Pt_6 cluster on W(110) with a 1/2 ML (2×1) O overlayer in threefold hollows, most stable 3D or vertical isomer; r2SCAN+rVV10; shortest Pt-Pt distance within the cluster 2.51 Å; shortest distance to a surface O atom 2.14 Å; net Bader charge on the cluster -1.99 e; net Hirshfeld spin moment on the cluster 0.8 μB; adhesion energy against the free cluster frozen in this shape (positive if bound) 16.83 eV